First-principles data

MoSi2C3 (P3m1) was studied in DFT-PBEsol, where its resistivity–mean free path product in the basal plane equals 20.58 10⁻¹⁶ Ω m², its ρ × λ parallel to the c axis equals 99.68 10⁻¹⁶ Ω m², its Poisson's ratio ν_H in the Hill approximation equals 0.265, its longitudinal sound velocity v_l (polycrystalline) equals 9.129 km s⁻¹, its speed of sound (shear waves, polycrystal) equals 5.163 km s⁻¹ and its elastic-constant Debye temperature T_D equals 766.6 K.

Within hybrid DFT (HSE06), Pd3Na2Se4 (Fmmm) is found to have a mean atomic volume of 23.3 Å³ per atom.

ordered MgTe0.25S0.75 (P-43m) was studied in DFT-PBEsol, where its G_Hill equals 15.81 GPa, its Young's modulus (Voigt–Reuss–Hill average) equals 43.01 GPa, its highest Gamma-point phonon wavenumber of the calculated cell equals 337.0 1/cm, its mixing energy relative to MgTe and MgS in the F-43m structure equals 42.23 meV/atom, its Poisson's ratio ν_H in the Hill approximation equals 0.360 and its longitudinal sound velocity v_l (polycrystalline) equals 5.204 km s⁻¹.

Within AM05, KNa5H4F2 (Cmmm) (remark: doubtful: it includes the strain energy of another functional's geometry) is found to have an enthalpy of formation of -0.95 eV/atom.

Within r²SCAN+rVV10, CaFeOS (P21) (remark: doubtful: differences from other cells or methods may come from unequal k-meshes, smearings or other settings) is found to have a largest atomic spin magnetic moment of 3.148 Bohr magnetons.

NbTiSb (I4/mmm) was studied in hybrid DFT (HSE06), where its bulk modulus equals 137 GPa.

Al2AgCuCo4 (Cmmm) (under biaxial strain of +3% in the (001) plane) was studied in EAM (force field), where its lowest optical-branch frequency at the BZ center (negative for an imaginary mode) equals 59.51 1/cm.

Within optB86b-vdW, Al3Rh2Ta (P4/mmm) is found to have a mean atomic volume of 14.4 Å³ per atom.